First-principles data

r2SCAN ΔSCF on r2SCAN+rVV10 geometries predicts that a surface W atom (bonded to 10 W, and to C and Co of the adsorbate; level with the adsorbate-free surface's top heavy atom) beside the adsorbed product of the step Co(C5H5)(CO)* → Co(C5H5)* + CO* (earlier: CoCp(CO)2 dissociates at its bond to CO) on clean W(110) (areal coverage of 0.88 per square nanometer) (remark: its lab check passed, but had no case like this; the product may have lower forms) has an EB(W 4f7/2) (EF = 0, calibrated to one experimental line) of 31.29 eV, a XPS chemical shift of W 4f7/2 from the substrate component of -0.10 eV, a W 4f7/2 BE shift from the substrate line (initial-state part only) of 0.11 eV and a final-state contribution to the W 4f7/2 core-level shift relative to the substrate peak of -0.21 eV.